Relaxed structures from a DFT study of the reaction Sr-O + HCl → Sr-Cl + H-O of one molecule with one Sr-O bond in amorphous SrTiO3

They can include metastable forms, forms that only their symmetry keeps from distorting, and reference structures, such as a clean host or a free molecule. Many lattices were held, and may come from another functional. Learned potentials proposed many of the starting structures, and made any amorphous part.

A cell of the film with the gas or its products, at a minimum along the reaction's path (1 Cl, 1 H, 63 O, 21 Sr and 21 Ti atoms), relaxed in r2SCAN+rVV10:
107
Lattice="11.2745 0.0599 0.3633 0.0563 11.0389 -0.1256 0.3775 -0.1313 12.0262" pbc="T T T"
Ti 0.42 0.607 0.075
Sr 3.36 2.125 0.328
O 2.147 11.004 0.429
O 0.678 2.505 0.599
O 2.385 8.299 0.646
Sr 8.684 10.255 0.624
O 5.586 3.692 0.786
O 5.034 9.856 0.821
O 7.134 1.146 0.853
O 5.807 6.472 1.324
O 0.662 5.26 1.427
Ti 6.1 8.38 1.426
Sr 3.243 6.066 1.548
Ti 3.24 9.609 1.457
O 8.083 4.861 1.577
Sr 9.106 2.453 1.704
Ti 9.816 5.572 1.708
Sr 0.224 8.766 1.782
O 10.59 0.25 1.99
Ti 0.944 3.543 2.279
O 2.738 3.572 2.281
Ti 6.373 5.022 2.364
O 4.212 1.413 2.612
O 7.207 9.168 2.592
O 4.171 8.329 2.704
O 9.952 7.012 2.773
O 2.144 9.888 2.922
O 10.133 4.289 3.108
Sr 6.382 0.439 3.163
O 6.419 3.16 3.238
O 0.44 1.985 3.275
Ti 4.544 3.056 3.306
O 4.646 5.038 3.273
O 1.158 7.335 3.713
O 7.028 6.009 3.801
Ti 10.397 0.381 3.94
O 8.772 1.134 3.951
Ti 11.144 6.001 4.126
Ti 2.774 8.317 4.08
O 10.306 9.666 4.12
O 0.903 4.43 4.193
Sr 8.34 8.139 4.595
Sr 2.642 0.659 4.686
Ti 5.392 6.416 4.832
O 3.56 6.886 4.896
O 4.2 2.679 5.047
Sr 8.056 4.066 4.974
O 5.283 0.189 5.288
Ti 11.427 2.713 5.461
O 10.076 6.374 5.454
O 2.592 9.4 5.474
O 11.114 0.792 5.691
O 6.136 7.795 5.734
Sr 2.888 4.701 5.81
O 5.339 5.208 6.064
O 1.553 2.716 6.155
O 9.951 3.25 6.266
Ti 5.249 1.588 6.375
O 6.932 2.451 6.358
Sr 11.484 8.749 6.454
Sr 8.823 0.876 6.921
O 9.097 9.321 6.88
Sr 4.745 9.52 6.937
O 1.036 6.366 7.035
O 3.606 0.914 7.34
O 7.743 4.872 7.373
Sr 10.152 5.185 7.755
O 6.061 0.568 7.96
O 5.035 2.959 7.984
Sr 5.981 6.57 7.997
Ti 6.96 3.459 8.052
O 3.378 7.896 8.14
Sr 1.47 1.766 8.299
O 3.258 4.985 8.38
Ti 2.24 6.579 8.353
O 6.739 8.816 8.497
Ti 8.498 8.755 8.485
O 8.3 2.496 8.814
O 10.404 0.934 8.884
O 11.585 9.295 8.938
Ti 4.615 1.015 9.005
O 8.922 7.038 8.955
Ti 4.308 3.92 9.423
O 4.265 10.484 9.546
O 6.114 4.498 9.588
O 10.971 3.515 9.691
O 3.309 2.415 9.844
Ti 10.87 10.587 9.926
O 1.461 6.704 9.975
O 9.031 9.806 9.999
Ti 9.699 2.333 10.088
O 1.211 0.338 10.265
Sr 2.493 9.088 10.297
Sr 10.55 7.616 10.63
Sr 6.391 10.008 10.597
O 5.734 1.545 10.666
Cl 5.002 7.282 10.71
Sr 1.161 4.485 11.008
H 4.091 5.522 11.108
O 3.668 4.638 11.23
O 8.457 3.18 11.328
Sr 7.603 5.683 11.333
O 10.172 1.116 11.511
Ti 6.886 2.361 11.836
O 11.301 9.641 11.768
O 10.293 5.699 11.954
O 7.651 8.217 12.064

A cell of the film after the reaction (1 Cl, 1 H, 63 O, 21 Sr and 21 Ti atoms), relaxed in r2SCAN+rVV10:
107
Lattice="11.2745 0.0599 0.3633 0.0563 11.0389 -0.1256 0.3775 -0.1313 12.0262" pbc="T T T"
Ti 0.393 0.599 0.064
Sr 3.337 2.004 0.324
O 2.107 10.967 0.429
O 0.68 2.49 0.587
Sr 8.668 10.274 0.605
O 5.574 3.777 0.693
O 2.361 8.294 0.655
O 5.018 9.876 0.818
O 7.119 1.179 0.853
O 5.837 6.498 1.344
O 0.691 5.251 1.407
Sr 3.274 6.099 1.438
Ti 6.099 8.399 1.418
Ti 3.231 9.595 1.467
O 8.092 4.872 1.576
Sr 9.117 2.466 1.678
Ti 9.836 5.561 1.687
Sr 0.208 8.781 1.785
O 10.566 0.258 1.981
Ti 0.963 3.542 2.266
O 2.754 3.554 2.264
Ti 6.384 5.044 2.388
O 4.217 1.415 2.61
O 7.199 9.184 2.59
O 4.159 8.325 2.694
O 9.962 7.003 2.755
O 2.137 9.889 2.929
O 10.152 4.285 3.092
Sr 6.388 0.458 3.163
O 6.406 3.176 3.185
O 4.641 5.054 3.249
O 0.45 1.982 3.265
Ti 4.522 3.068 3.297
O 1.131 7.354 3.733
O 7.029 5.992 3.835
Ti 10.383 0.397 3.932
O 8.771 1.182 3.948
Ti 11.144 5.998 4.119
Ti 2.761 8.309 4.078
O 10.27 9.683 4.108
O 0.915 4.43 4.184
Sr 8.329 8.129 4.591
Sr 2.646 0.655 4.69
Ti 5.368 6.406 4.848
Sr 8.083 4.03 4.945
O 3.538 6.873 4.888
O 4.202 2.692 5.038
O 5.281 0.191 5.274
Ti 11.435 2.712 5.447
O 10.078 6.363 5.449
O 2.585 9.388 5.477
O 11.105 0.794 5.68
O 6.117 7.792 5.726
Sr 2.865 4.701 5.844
O 1.563 2.696 6.139
O 5.283 5.223 6.104
O 6.932 2.453 6.341
O 9.964 3.252 6.261
Ti 5.256 1.584 6.368
Sr 11.481 8.72 6.45
Sr 8.825 0.875 6.919
O 9.103 9.308 6.871
Sr 4.738 9.511 6.926
O 1.028 6.343 7.071
O 3.608 0.9 7.319
O 7.725 4.883 7.338
Sr 10.132 5.171 7.762
O 6.065 0.568 7.936
O 5.034 2.962 7.99
Ti 6.96 3.47 8.037
Sr 5.968 6.578 8.027
O 3.411 7.835 8.132
Sr 1.47 1.757 8.287
Ti 2.232 6.562 8.389
O 3.16 4.915 8.509
Ti 8.5 8.749 8.475
O 6.742 8.821 8.472
O 8.333 2.537 8.787
O 10.404 0.928 8.877
O 11.581 9.273 8.932
Ti 4.605 1.006 8.982
O 8.908 7.031 8.959
Ti 4.319 3.891 9.463
O 4.259 10.475 9.531
O 6.132 4.482 9.589
O 11.005 3.504 9.704
O 3.312 2.349 9.804
Ti 10.87 10.57 9.915
O 1.466 6.723 10.011
O 9.024 9.806 9.984
Ti 9.717 2.334 10.073
O 1.204 0.321 10.256
Sr 2.501 9.075 10.312
O 5.751 1.546 10.645
Sr 10.541 7.6 10.637
Sr 6.373 9.972 10.578
Cl 4.995 7.266 10.737
Sr 1.253 4.473 11
O 8.462 3.175 11.311
Sr 7.592 5.693 11.336
O 3.829 4.373 11.382
O 10.167 1.111 11.503
Ti 6.89 2.369 11.807
H 4.713 4.248 11.846
O 11.279 9.635 11.761
O 10.328 5.657 11.932
O 7.657 8.234 12.061

A cell of the film with the gas or its products, at a minimum along the reaction's path (1 Cl, 1 H, 63 O, 21 Sr and 21 Ti atoms), relaxed in r2SCAN+rVV10:
107
Lattice="11.2745 0.0599 0.3633 0.0563 11.0389 -0.1256 0.3775 -0.1313 12.0262" pbc="T T T"
Ti 0.383 0.625 0.077
Sr 3.314 2.109 0.278
O 2.092 10.972 0.422
O 0.635 2.497 0.581
O 2.386 8.27 0.626
Sr 8.663 10.268 0.589
O 7.11 1.154 0.844
O 5.578 3.719 0.759
O 5.014 9.824 0.787
Sr 3.354 5.968 1.218
O 5.841 6.482 1.28
O 0.645 5.245 1.377
Ti 6.117 8.378 1.387
Ti 3.242 9.564 1.468
O 8.092 4.855 1.562
Sr 9.077 2.468 1.695
Ti 9.82 5.577 1.686
Sr 0.22 8.757 1.764
O 10.553 0.248 1.969
Ti 0.935 3.563 2.269
O 2.725 3.566 2.256
Ti 6.375 5.015 2.355
O 7.219 9.182 2.55
O 4.213 1.417 2.574
O 4.168 8.307 2.706
O 9.952 7.009 2.766
O 2.136 9.857 2.92
O 10.13 4.302 3.103
Sr 6.378 0.451 3.158
O 0.418 1.986 3.247
O 6.411 3.177 3.211
O 4.635 5.063 3.215
Ti 4.518 3.063 3.26
O 7.029 6.006 3.779
O 1.108 7.347 3.768
Ti 10.386 0.385 3.918
O 8.765 1.144 3.954
Ti 11.119 5.996 4.133
Ti 2.763 8.267 4.075
O 10.296 9.667 4.094
O 0.9 4.429 4.185
Sr 8.338 8.138 4.538
Sr 2.656 0.637 4.68
Ti 5.382 6.409 4.802
O 3.553 6.868 4.948
O 4.185 2.692 5
Sr 8.034 4.057 4.984
O 5.248 0.206 5.251
Ti 11.428 2.703 5.433
O 10.038 6.35 5.456
O 2.595 9.359 5.473
O 11.124 0.768 5.666
O 6.165 7.779 5.694
Sr 2.923 4.658 5.828
O 5.376 5.203 6.042
O 1.555 2.7 6.12
O 6.913 2.427 6.33
O 9.953 3.226 6.251
Ti 5.231 1.609 6.369
Sr 11.447 8.845 6.384
O 9.065 9.364 6.826
Sr 4.814 9.541 6.846
Sr 8.812 0.889 6.881
O 1.014 6.4 7.069
O 3.558 0.872 7.298
O 7.767 4.749 7.403
Sr 10.128 5.162 7.731
O 6.024 0.558 7.913
Sr 6.237 6.505 7.931
O 4.992 2.942 7.969
Ti 6.886 3.367 8.086
O 3.53 7.828 8.172
Sr 1.447 1.79 8.274
Ti 2.176 6.511 8.377
O 6.713 8.835 8.446
Ti 8.472 8.801 8.43
O 3.041 4.888 8.451
O 0.323 9.236 8.553
O 8.21 2.361 8.848
O 8.862 7.058 8.849
O 10.398 0.927 8.85
Ti 4.541 1 8.958
H 4.104 7.771 8.982
O 4.226 10.436 9.499
Ti 4.226 3.949 9.599
O 6.087 4.466 9.58
O 10.899 3.519 9.654
O 3.291 2.305 9.781
Ti 10.858 10.595 9.895
O 1.413 6.722 9.957
O 9.015 9.81 9.953
Ti 9.648 2.312 10.068
O 1.175 0.35 10.257
Sr 2.399 9.17 10.367
Cl 4.992 7.26 10.622
Sr 10.466 7.624 10.587
Sr 6.359 10.026 10.56
O 5.704 1.524 10.66
Sr 1.131 4.446 10.977
O 3.594 4.407 11.219
O 8.433 3.175 11.314
Sr 7.579 5.632 11.33
O 10.134 1.1 11.486
O 11.27 9.617 11.741
Ti 6.852 2.354 11.816
O 10.27 5.72 11.928
O 7.649 8.223 12.013

A cell of the film after the reaction (1 Cl, 1 H, 63 O, 21 Sr and 21 Ti atoms), relaxed in r2SCAN+rVV10:
107
Lattice="11.2745 0.0599 0.3633 0.0563 11.0389 -0.1256 0.3775 -0.1313 12.0262" pbc="T T T"
Ti 0.389 0.589 0.078
Sr 3.315 2.105 0.256
O 2.107 10.962 0.447
O 0.632 2.474 0.589
Sr 8.664 10.245 0.582
O 2.378 8.276 0.655
O 7.117 1.145 0.833
O 5.574 3.702 0.767
O 4.993 9.808 0.806
Sr 3.351 5.975 1.184
O 5.829 6.472 1.24
O 0.639 5.225 1.392
Ti 6.102 8.364 1.389
O 8.089 4.843 1.547
Ti 3.223 9.573 1.491
Sr 9.095 2.449 1.7
Ti 9.816 5.564 1.693
Sr 0.214 8.738 1.78
O 10.562 0.214 1.978
O 2.724 3.544 2.246
Ti 0.939 3.54 2.273
Ti 6.366 5.004 2.317
O 7.214 9.167 2.545
O 4.215 1.404 2.572
O 4.158 8.279 2.74
O 9.946 6.994 2.775
O 2.139 9.843 2.978
Sr 6.384 0.442 3.142
O 10.116 4.299 3.12
Ti 4.519 3.053 3.246
O 6.408 3.174 3.208
O 4.627 5.056 3.176
O 0.401 1.971 3.255
O 7.011 6.025 3.736
O 1.102 7.33 3.771
Ti 10.381 0.362 3.923
O 8.762 1.114 3.942
Ti 11.116 5.967 4.141
Ti 2.759 8.226 4.09
O 10.282 9.641 4.11
O 0.901 4.405 4.191
Sr 8.309 8.116 4.536
Sr 2.678 0.606 4.738
Ti 5.36 6.397 4.751
O 3.51 6.814 4.948
O 4.189 2.678 4.995
Sr 8.02 4.097 4.977
O 5.318 0.22 5.267
Ti 11.42 2.682 5.439
O 10.05 6.348 5.471
O 2.587 9.281 5.564
O 11.113 0.745 5.676
O 6.111 7.77 5.678
Sr 2.921 4.623 5.859
O 5.389 5.166 5.955
O 1.548 2.666 6.134
O 9.937 3.216 6.234
O 6.945 2.453 6.326
Sr 11.37 8.808 6.345
Ti 5.26 1.653 6.351
O 9.031 9.319 6.845
Sr 8.798 0.876 6.899
Sr 4.996 9.608 6.906
H 2.804 8.486 6.986
O 1.027 6.219 7.122
O 3.618 0.885 7.276
O 7.717 4.822 7.392
Sr 10.106 5.109 7.765
O 6.091 0.602 7.937
Sr 6.024 6.489 7.926
O 3.151 8.113 7.862
O 5.032 2.974 7.961
Ti 6.921 3.401 8.077
Sr 1.462 1.696 8.266
O 3.377 5.119 8.389
Ti 2.217 6.558 8.36
Ti 8.49 8.737 8.467
O 6.731 8.77 8.484
O 8.293 2.446 8.816
O 10.392 0.897 8.864
O 8.919 7.019 8.916
O 11.556 9.27 8.892
Ti 4.587 1.06 8.959
O 4.244 10.507 9.499
Ti 4.284 3.999 9.604
O 6.137 4.455 9.621
O 3.292 2.361 9.723
O 10.96 3.476 9.668
Ti 10.855 10.56 9.904
O 1.479 6.697 9.966
O 9.016 9.782 9.975
Ti 9.683 2.299 10.079
O 1.19 0.312 10.263
Sr 2.479 9.139 10.326
Cl 4.873 7.286 10.526
Sr 10.548 7.596 10.593
Sr 6.341 10.001 10.568
O 5.716 1.553 10.654
Sr 1.139 4.426 10.997
O 3.594 4.404 11.214
O 8.459 3.164 11.316
Sr 7.6 5.679 11.29
O 10.15 1.075 11.499
O 11.287 9.6 11.749
Ti 6.871 2.362 11.816
O 10.286 5.709 11.937
O 7.611 8.228 12.003

A cell of the film after the reaction (1 Cl, 1 H, 63 O, 21 Sr and 21 Ti atoms), relaxed in r2SCAN+rVV10:
107
Lattice="11.2745 0.0599 0.3633 0.0563 11.0389 -0.1256 0.3775 -0.1313 12.0262" pbc="T T T"
Ti 0.287 0.685 0.03
Sr 3.279 2.225 0.238
O 2.084 0.023 0.494
O 0.596 2.517 0.586
O 2.471 8.366 0.681
Sr 8.664 10.261 0.668
O 5.508 3.671 0.797
O 7.092 1.138 0.878
O 5.039 9.781 0.998
Sr 3.344 6.009 1.144
O 5.809 6.454 1.209
Ti 3.182 9.846 1.32
O 0.603 5.266 1.396
Ti 6.167 8.322 1.49
O 8.053 4.863 1.561
Ti 9.776 5.602 1.69
Sr 9.024 2.481 1.774
Sr 0.281 8.765 1.798
O 10.605 0.226 1.997
Ti 0.897 3.581 2.28
O 2.675 3.577 2.259
Ti 6.338 5.043 2.33
O 4.168 1.442 2.569
O 7.287 9.174 2.607
O 9.951 7.052 2.751
O 2.369 9.851 2.926
O 10.075 4.347 3.124
Sr 6.309 0.404 3.156
Ti 4.504 3.098 3.236
O 6.396 3.237 3.241
O 4.569 5.088 3.166
O 4.479 7.979 3.162
O 0.344 2.008 3.26
O 6.944 6.16 3.686
O 1.159 7.332 3.748
Ti 10.364 0.372 3.942
O 8.705 1.03 3.916
Ti 11.109 6.02 4.112
O 10.381 9.651 4.136
O 0.858 4.441 4.177
Ti 2.795 8.26 4.155
Ti 5.233 6.739 4.536
Sr 8.355 8.186 4.605
Sr 2.669 0.688 4.703
O 4.22 2.782 5.01
Sr 8.005 4.256 4.999
O 3.473 6.937 5.237
O 5.219 0.222 5.269
Ti 11.358 2.721 5.446
O 10.023 6.377 5.436
H 5.269 4.271 5.542
O 2.517 9.424 5.468
O 11.028 0.822 5.698
O 6.068 7.825 5.663
Sr 2.777 4.723 5.816
O 5.355 5.2 5.821
O 1.501 2.709 6.128
O 9.88 3.29 6.227
O 6.904 2.537 6.311
Ti 5.266 1.603 6.405
Sr 11.457 8.722 6.471
Sr 8.751 0.912 6.914
O 9.047 9.318 6.875
Sr 4.687 9.568 6.952
O 0.962 6.323 7.086
O 3.584 0.917 7.31
O 7.63 4.949 7.386
Sr 10.075 5.177 7.773
O 6.059 0.598 7.902
Sr 5.748 6.546 7.905
O 5.023 2.988 7.976
Ti 6.893 3.498 8.068
O 3.253 7.979 8.135
Sr 1.431 1.721 8.26
O 3.325 5.094 8.365
Ti 2.194 6.601 8.374
Ti 8.433 8.736 8.472
O 6.67 8.761 8.471
O 8.287 2.561 8.793
O 10.329 0.933 8.904
O 11.533 9.302 8.932
Ti 4.574 1.069 8.997
O 8.919 7.047 8.964
O 4.24 10.513 9.518
Ti 4.236 4.018 9.574
O 6.077 4.513 9.606
O 3.279 2.353 9.734
O 10.918 3.513 9.671
Ti 10.799 10.566 9.924
O 1.431 6.721 10.006
O 8.962 9.803 9.989
Ti 9.646 2.345 10.076
O 1.147 0.345 10.254
Sr 2.447 9.116 10.271
Sr 10.514 7.621 10.639
Sr 6.325 9.945 10.613
O 5.712 1.524 10.671
Cl 4.948 7.305 10.662
Sr 1.097 4.482 10.988
O 3.55 4.428 11.197
O 8.406 3.154 11.334
Sr 7.571 5.699 11.257
O 10.151 1.122 11.559
O 11.257 9.643 11.758
Ti 6.835 2.343 11.857
O 10.236 5.7 11.934
O 7.653 8.224 12.089

A cell of the film after the reaction (1 Cl, 1 H, 63 O, 21 Sr and 21 Ti atoms), relaxed in r2SCAN+rVV10:
107
Lattice="11.2745 0.0599 0.3633 0.0563 11.0389 -0.1256 0.3775 -0.1313 12.0262" pbc="T T T"
Ti 0.337 0.631 0.131
Sr 3.32 2.064 0.338
O 2.059 10.981 0.491
O 0.623 2.511 0.63
O 2.394 8.262 0.614
Sr 8.642 10.216 0.634
O 4.959 9.739 0.703
O 5.484 3.635 0.9
O 7.115 1.076 0.974
O 5.724 6.446 1.254
Ti 6.061 8.33 1.383
O 8.06 4.861 1.55
O 0.619 5.251 1.453
Ti 3.223 9.578 1.454
Ti 9.78 5.601 1.728
Sr 0.223 8.786 1.794
Sr 9.023 2.448 1.853
Sr 3.086 6.105 1.929
O 10.512 0.252 2.036
Ti 0.922 3.541 2.304
O 2.714 3.526 2.305
Ti 6.338 5.015 2.326
O 7.205 9.14 2.515
O 4.254 1.344 2.588
O 4.189 8.36 2.732
O 9.944 7.042 2.788
O 2.158 9.857 2.966
O 6.486 3.138 3.239
O 10.084 4.347 3.169
Sr 6.389 0.365 3.296
O 0.357 2.005 3.276
Ti 4.599 2.992 3.266
O 4.687 4.984 3.301
O 7.044 6.099 3.686
O 1.214 7.299 3.659
Ti 10.391 0.359 3.998
O 8.744 1.052 4.076
Ti 11.141 6.003 4.138
Ti 2.782 8.323 4.131
O 0.923 4.449 4.207
O 10.36 9.638 4.166
Sr 8.372 8.186 4.574
Sr 2.647 0.636 4.771
Ti 5.47 6.462 4.772
O 3.595 6.832 4.855
O 4.251 2.614 5.003
Sr 7.98 4.121 5.048
Ti 0.174 2.664 5.106
O 5.216 0.104 5.378
O 10.128 6.434 5.496
O 2.585 9.354 5.549
O 11.141 0.793 5.71
O 6.161 7.843 5.72
Sr 3.085 4.625 5.894
O 5.661 5.168 5.89
O 1.603 2.694 6.124
O 9.982 3.265 6.285
Ti 5.243 1.53 6.443
O 6.903 2.409 6.366
Sr 11.491 8.78 6.57
Sr 8.848 0.925 6.92
O 9.041 9.396 6.898
Sr 4.682 9.48 7.093
O 1.107 6.517 7.213
O 3.539 0.906 7.438
O 7.875 4.72 7.479
O 4.875 3.078 7.813
Sr 10.262 5.201 7.762
Sr 6.286 6.504 7.875
O 6.004 0.668 8.05
O 4.052 5.671 8.004
Ti 6.899 3.397 8.11
Sr 1.439 2.059 8.399
O 3.215 8.067 8.445
Ti 2.385 6.5 8.452
Ti 8.463 8.821 8.5
O 6.689 8.796 8.598
O 10.395 1.009 8.902
O 8.137 2.328 8.908
O 2.201 4.452 8.86
O 8.944 7.097 8.868
O 11.531 9.361 9
Ti 4.504 1.094 9.088
Ti 4.125 4.136 9.111
O 6.074 4.479 9.51
O 4.251 10.556 9.666
O 10.697 3.604 9.759
O 3.436 2.482 9.934
Ti 10.83 10.691 9.945
O 8.999 9.851 10.015
Ti 9.544 2.328 10.141
O 1.156 0.47 10.315
O 1.512 6.824 10.259
Sr 2.38 9.301 10.304
Sr 10.507 7.673 10.613
Sr 6.418 10.13 10.604
O 5.754 1.49 10.789
Sr 1.033 4.381 11.008
H 2.151 6.816 10.997
Cl 3.877 5.282 11.299
Sr 7.589 5.583 11.312
O 8.341 3.156 11.406
O 10.088 1.112 11.557
O 11.272 9.678 11.793
Ti 6.825 2.295 11.98
O 10.256 5.77 11.973
O 7.535 8.158 11.959

A cell of the film after the reaction (1 Cl, 1 H, 63 O, 21 Sr and 21 Ti atoms), relaxed in r2SCAN+rVV10:
107
Lattice="11.5329 0.0916 -0.0986 0.0963 11.2279 0.1256 -0.1031 0.1355 11.4863" pbc="T T T"
O 8.144 10.028 0.108
O 10.21 3.525 0.222
Sr 7.674 3.395 0.316
Sr 5.516 0.106 0.381
Ti 4.228 3.2 0.413
O 3.794 7.023 0.535
O 5.474 4.583 0.756
O 9.871 6.878 0.86
O 0.143 11.138 1.029
O 8.542 1.229 1.103
Ti 10.279 5.1 1.223
O 1.522 9.105 1.533
O 4.27 1.87 1.634
O 1.035 2.57 1.657
O 4.192 9.588 1.667
O 6.307 7.013 1.933
O 9.705 9.288 1.945
Ti 8.439 10.8 1.902
Sr 1.691 6.729 2.02
Sr 2.254 0.464 2.1
O 3.183 4.45 2.098
O 8.827 4.763 2.209
Ti 4.988 5.845 2.153
H 3.401 9.343 2.187
Ti 11.566 9.597 2.542
O 6.777 10.811 2.585
Sr 10.4 1.88 2.681
O 0.035 4.826 2.679
Ti 1.832 3.706 3.014
Sr 8.625 7.271 3.068
O 3.995 6.782 3.534
O 5.632 4.842 3.648
O 0.179 7.988 3.558
Sr 5.581 8.964 3.554
O 9.095 11.289 3.627
O 7.225 2.231 3.811
O 0.352 10.877 3.781
Sr 4.827 2.537 3.989
O 2.354 2.318 4.073
Ti 7.331 0.558 4.328
Cl 3.034 9.611 4.274
O 1.657 4.95 4.455
O 10.439 3.346 4.588
Ti 11.171 4.911 4.575
Sr 8.026 4.302 4.839
O 9.757 6.062 4.782
O 5.497 0.289 4.862
O 7.638 9.187 4.861
Ti 5.081 6.112 4.98
O 6.766 6.774 5.022
Sr 1.733 7.307 5.564
Sr 9.883 10.005 5.582
Sr 1.816 0.26 5.73
O 7.976 0.74 6.048
O 4.42 7.578 6.145
O 11.113 8.018 6.334
Ti 7.021 8.248 6.319
O 4.855 4.95 6.387
Sr 2.443 3.825 6.486
O 0.017 5.155 6.531
O 4.579 2.186 6.65
Ti 10.226 6.522 6.745
Ti 5.308 0.525 6.754
O 5.913 9.606 7.012
O 11.488 11.108 6.963
O 2.191 9.091 7.109
O 8.558 5.346 7.169
O 8.556 8.216 7.229
Ti 3.925 9.053 7.409
O 1.468 1.903 7.5
O 9.991 2.195 7.506
O 2.611 5.95 7.626
O 3.879 11.001 7.657
Ti 4.395 6.242 7.837
Ti 8.382 1.233 7.894
O 6.439 6.984 8.02
Ti -0.043 1.136 8.093
O 6.428 0.862 8.192
Sr 6.036 3.42 8.567
Ti 8.139 6.513 8.623
O 10.23 6.621 8.6
Sr 0.087 8.942 8.556
O 9.188 11.023 8.708
O 4.066 7.918 8.803
Sr 9.94 4.117 8.981
Sr 7.08 9.762 9.196
O 4.596 5.255 9.328
Sr 2.868 1.295 9.405
O 8.179 2.382 9.389
O 0.616 11.198 9.672
O 7.711 5.217 9.83
O 0.153 2.52 9.928
Sr 2.293 6.135 10.064
O 8.215 7.875 10.167
O 1.879 8.632 10.479
Sr 9.801 0.871 10.68
O 5.084 2.408 10.652
O 5.092 9.389 10.717
Sr 5.924 6.825 10.779
O 10.733 9.341 10.769
O 2.531 3.453 10.919
Ti 0.979 10.236 11.282
Ti 0.66 3.436 11.416
Ti 3.52 8.962 11.417
O 2.738 10.953 11.359
O 0.512 5.25 11.502
Ti 9.284 8.639 11.478

A cell of the film after the reaction (1 Cl, 1 H, 63 O, 21 Sr and 21 Ti atoms), relaxed in r2SCAN+rVV10:
107
Lattice="11.9933 0.1967 -0.0699 0.2008 11.3358 -0.0047 -0.0698 -0.004 11.3715" pbc="T T T"
O 2.862 3.672 -0.017
O 8.505 6.064 -0.039
O 6.046 4.148 0.243
O 10.223 8.875 0.315
Ti 9.293 10.369 0.55
Ti 6.299 9.957 0.939
O 1.069 10.402 0.919
O 6.19 8.18 1.027
Ti 11.968 0.746 1.311
O 8.386 3.325 1.333
O 6.329 1.474 1.546
O 10.471 11.474 1.634
O 2.153 7.442 1.705
Sr 3.243 9.758 1.772
O 3.228 0.968 1.867
Ti 6.466 3.425 1.99
O 0.692 5.077 2.029
O 8.109 10.093 1.964
Sr 4.756 6.546 2.076
Sr 8.33 7.317 2.12
Sr 10.739 3.929 2.207
Sr 11.835 8.98 2.308
Sr 2.326 3.23 2.36
Ti 4.814 1.154 2.649
O 4.713 3.149 2.596
O 5.455 10.624 2.628
O 0.306 1.685 2.866
O 6.706 5.193 2.909
Ti 1.67 6.264 3.001
Sr 8.429 0.956 3.178
O 3.137 5.366 3.543
O 9.39 5.53 3.475
O 4.414 8.45 3.534
O 9.925 8.434 3.55
O 7.02 2.89 3.781
O 1.195 10.468 3.806
Ti 8.076 4.47 4.117
O 9.47 2.963 4.235
O 0.845 7.256 4.235
O 7.186 8.137 4.287
Ti 5.867 9.412 4.253
Ti 0.927 0.998 4.517
O 7.355 10.691 4.51
O 4.707 1.215 4.617
Ti 8.836 9.433 4.602
H 0.897 9.978 4.604
O 2.149 2.316 4.66
Sr 5.006 4.35 4.867
O 9.965 10.865 5.078
O 11.583 4.395 5.193
Sr 10.724 6.793 5.241
Sr 3.015 8.282 5.411
Ti 10.551 3.074 5.642
O 11.725 1.624 5.706
O 7.625 4.923 5.813
Ti 3.461 1.48 5.881
O 2.082 0.187 6.039
O 5.255 9.527 5.954
O 9.117 8.715 6.236
O 4.283 6.239 6.298
Sr 6.579 0.566 6.451
Cl 0.373 9.04 6.542
O 3.616 3.277 6.579
Sr 6.944 7.462 6.77
Sr 1.337 4.134 6.957
Ti 10.162 10.437 6.993
O 9.691 3.447 7.254
O 6.44 2.978 7.388
O 11.729 6.368 7.429
O 4.329 1.071 7.453
O 8.852 11.455 7.576
Ti 1.041 0.464 7.7
Ti 7.995 4.104 7.747
O 2.692 7.958 7.788
O 11.295 0.255 7.961
Ti 3.89 6.46 8.011
Ti 4.759 2.921 8.063
O 1.182 2.128 8.308
Ti 1.03 7.125 8.274
O 7.975 5.726 8.367
O 5.167 7.584 8.509
O 10.091 9.413 8.539
Sr 4.453 9.939 8.596
O 2.122 5.676 8.683
O 6.647 11.012 8.677
O 4.638 4.715 8.779
O 7.762 8.462 9.001
O 2.077 10.884 8.988
Ti 8.22 10.185 9.117
Sr 10.456 2.147 9.378
Sr 9.863 7.157 9.448
O 8.143 3.297 9.538
O 4.617 2.389 9.806
O 0.38 7.555 9.876
Sr 11.901 10.135 9.972
Sr 6.413 6.866 10.32
O 9.504 11.428 10.35
Sr 6.731 1.406 10.48
Sr 2.565 1.275 10.638
Ti 4.349 4.291 10.685
O 10.371 4.163 11.004
O 7.51 10.259 10.967
Ti 8.625 4.284 11.123
O 4.069 6.039 11.07
Sr 1.557 5.832 11.179
O 0.085 1.496 11.301
O 4.796 10.459 11.282
